Within HISS, a Mn-on-Si substitution (MnSi) in beta-silicon nitride (N↑ − N↓ equivalent to 2 μB at q = +1 and 3 μB at q = 0) (remark: such values missed their lab check) is found to have a full width at half maximum of the emission band at 0 K for electron capture at charge +1 of 0.67 eV. SiCl4 adsorbed on chlorinated monoclinic HfO2(-111), with 2.3 terminal Cl and 6.9 bridging Cl per nm² (coverage 0.76 per nm², intact) was studied in RPBE-D3//r2SCAN+rVV10 (remark: not checked against measurements), where its electronic adsorption energy ΔE_ads, exothermic negative equals -0.35 eV. The etch step (*O)2Si(OH)2 + H2O(g) → (*O)Si(OH)3 + *OH (H2O breaking the Si-O back bond, with a neighbouring group of the surface as the proton's relay; once the site has reacted with 1 H2O) on amorphous SiO2 with a surface OH density of 4.1 nm⁻² (initial coordination shell of the reacting Si: 4 O at 1.61, 1.63, 1.63 and 1.63 Å, scissile bond 1.63 Å, supercell area 1.45 nm²) was studied in rev-vdW-DF2//r2SCAN+rVV10 (remark: not checked against measurements; one patch of a glass that a learned potential made; one site of one small amorphous model; the surface is metastable, as it has a lower form), where its adsorption energy ΔE_ads of the unreacted species (more negative = more strongly bound) equals -0.72 eV and its energy change on forming the product from the separated reactants equals -0.31 eV. gaseous GeHFCl2⁻ (doublet, anion of: dichlorofluorogermane) was studied in ωB97X-D3(BJ), where its zero-point energy equals 0.309 eV, its min. harmonic vib. freq. equals 91 1/cm and its highest ν_harm equals 2020 1/cm. Ni on Ti's site in TiAl3 (space group I4/mmm) (rich limits set by the pure elements or spontaneous vacancies, ignoring other compounds) was studied in DFT (r2SCAN) (remark: not checked against measurements), where its E_sol(Ni), Ti-rich, μ_Ni = E_bulk(Ni) equals 1.41 eV and its E_sol(Ni), Al-rich, μ_Ni = E_bulk(Ni) equals -0.32 eV. Within hybrid DFT (HSE06), O vacancy with added H near the amorphous Al2O3/amorphous InGaZnO4 interface (0.2 Å from interface 1 on the amorphous InGaZnO4 side) (remark: one site in one model; the glass itself may hold the carrier; the passivant doesn't stay bonded at the defect; its depth differs with its charge; this method missed its lab check) is found to have a thermodynamic charge-state transition energy (+3/+1) measured from the valence band top of amorphous InGaZnO4 of 2.61 eV. the fcc Cu(111) / bcc Mo(110) junction (stack order bottom → top, 10:8 coincidence-lattice match, strained by at most 0.9%, twist angle 6° between consecutive crystals' close-packed rows) was studied in DFT (r2SCAN) (remark: an idealized interface), where its Cu–Mo interlayer distance (Cu below, Mo above) equals 2.26 Å and its min. interfacial d(Cu-Mo) (bottom Cu to top Mo) equals 2.63 Å. Cl/NiSi(111) (Ni/Si termination, Si precoverage 2.6 nm⁻²) (slab cell with a surface area of 1.16 nm²) was studied in r2SCAN+rVV10//rev-vdW-DF2 (remark: the same calculation in rev-vdW-DF2 missed its lab check on clean surfaces), where its adsorbate binding energy (negative = attractive) equals -3.61 eV and its E_ads − E_ads(clean surface), positive if weaker equals 0.37 eV. Within B2GP-PLYP-D3(BJ)//ωB97X-D3(BJ), the gas-phase dissociative ionization e⁻ + n-C3F7 → C3F6 + F⁺ + 2 e⁻ (parent molecule: heptafluoropropyl radical) (remark: not checked against measurements) is found to have a 0 K thermochemical threshold energy of 19.85 eV. Within RPBE, copper (space group Fm-3m, cubic) (tensile axis ∥ [100], all other σij = 0) (remark: past the first instability in r2SCAN) is found to have a σ_true at 25% tensile strain of 19.4 GPa, a σ_true at 27.5% tensile strain of 20.3 GPa, a σ_true at 30% tensile strain of 21.0 GPa, a σ_true at 32.5% tensile strain of 21.4 GPa, a σ_true at 35% tensile strain of 21.6 GPa and a σ_true at 37.5% tensile strain of 21.6 GPa. the gas-phase dissociative ionization e⁻ + ZrCl(OMe)2 → Zr(OMe)2 + Cl⁺ + 2 e⁻ was studied in CCSD(T)//ωB97X-D3(BJ) (remark: not checked against measurements; a ground state's spin is unsure), where its 0 K thermochemical threshold energy equals 18.32 eV. Within vdW-DF2, aminobenzene on an otherwise adsorbate-free W(110) facet (not dissociated, surface concentration 0.88E14 cm-2) is found to have a shortest bond from adsorbate C to surface W of 2.32 Å.